Simulation summary

When Hf on Al's site at the antiphase boundary on (110) in NiAl (Pm-3m) (with a shift of 1/2[1-11], after sliding sideways from the ideal structure) is calculated with PBEsol on r2SCAN geometries (remark: not checked against measurements), the segregation energy (on the site nearest the fault plane, negative if bound) is -0.169 eV.

We ran rev-vdW-DF2//r2SCAN+rVV10 on the reaction Ni(PF3)2* → Ni(PF3)2(g) at the added Ni atom (originally bonded to 3 Ni) on adatom on Ni(111) (simulation cell with a 1.30 nm² cross-section parallel to the surface) (remark: not checked against measurements; a state may be metastable) and found that its desorption energy of the etch product is 2.74 eV.

We ran PBEsol on zinc blende AlN with Be on 12.5% of the cation sites and Si on 12.5% of the cation sites (stress-free, one quasi-random Al36Be6Si6N48 cell) (remark: the same calculation in HSE06 missed its lab check) and found that its calculated band gap (counting any defect levels) is 2.6 eV.

When a perovskite superlattice with SrTiO3 and CaTiO3 layered parallel to the (111) plane (2/2 cation-plane stacking, zero stress, P1 symmetry, pseudocubic a ≤ b ≤ c) is calculated with PBEsol on r2SCAN+rVV10 geometries (remark: this method missed its lab check), the optical permittivity along a is 6.32, the optical permittivity along b is 6.30 and the optical permittivity along c is 6.30.

When an isolated neutral Sc–Xe atom pair (lowest state found, impact parameter b = 0, vs. Ecm) is calculated with scalar-relativistic CCSD(T) (remark: not checked against measurements), the distance of closest approach (at 1000 eV) is 0.614 Å and the distance of closest approach (at 3000 eV) is 0.4252 Å.

When intact adsorbed RuO4 on clean Mo(110) (coverage 0.89 × 10¹⁴ cm⁻²) is calculated with r2SCAN on r2SCAN+rVV10 geometries (remark: partly dissociated, with a bond stretched by over 18%; at best metastable, as a reacted form is lower), the work function with the adsorbate is 4.94 eV.

We ran LC-ωPBE-D3(BJ)/SMD//B3LYP-D4 on the aqueous cleavage of the Ge-H bond of GeH(GeH3)2-H (a cluster model of germanium) by water (helped by ethylenediamine) (plus 3 explicit H2O, etchant conc. 1 M, proceeding associatively) (remark: this method missed its lab check; in ωB97M-V/SMD it lies below a neighboring minimum, so is no barrier from that side) and found that its Gibbs energy of the third transition state relative to the separated reactants (H transfer, 25 °C) is 133.5 kJ/mol.

We ran r²SCAN on a Ga atom (neighbours O at 1.82, 1.82, 1.87 and 1.89 Å; nearest metal Ga at 2.93 Å; 2.61 Å from the defect) at interstitial H (charge +1; as a hydroxyl; nearest metals Ga at 2.4 Å, Zn at 2.6 Å, Ga at 2.6 Å, Ga at 3.1 Å and Zn at 3.1 Å) in am-InGaZnO4 (remark: not checked against measurements; a learned potential made the glass; without the cell's charged background, about 0.2 eV higher per unit of positive charge; with the core hole its sign may differ) and found that its initial-state Ga 1s binding-energy shift (relative to its element's mean in the defect-free film) is 0.42 eV and its initial-state Ga 1s binding-energy shift (relative to the same atom without the defect) is 0.49 eV.